Computed values

Formula	System	Method	Remark	Quadrupole coupling C_Q of ²H [MHz]	Field-gradient asymmetry η
low-density non-crystalline InGaZnO4 (mass density 4.75 g/cm³)	H atom (of a hydroxyl; nearest O at 0.975 and 2.32 Å; its O has Zn at 2.08 Å (which has 4 O), In at 2.20 Å (5 O), In at 2.21 Å (6 O)) at interstitial H (charge -1; as a hydroxyl; nearest metals In at 2.5 Å, Zn at 2.5 Å, In at 2.8 Å, Ga at 2.9 Å and In at 3.0 Å)	r2SCAN	such values missed their lab check, which had only other elements; a learned potential made the glass; metals trap two of the electrons, and in HSE06 such forms are almost never as stable as charge +1	0.270	0.04
amorphous mixed oxide of indium, gallium and zinc in the atomic proportions 3:1:2	H atom (of a hydroxyl; nearest O at 0.972 and 2.37 Å; its O has In at 2.32 Å (which has 6 O), In at 2.34 Å (6 O), In at 2.36 Å (6 O)) at interstitial H (charge +1; as a hydroxyl; nearest metals In at 2.6 Å, In at 2.6 Å, In at 2.7 Å, In at 3.1 Å and In at 3.3 Å)	LAK on r²SCAN geometries	such values missed their lab check, which had only other elements; a learned potential made the glass	0.289	0.03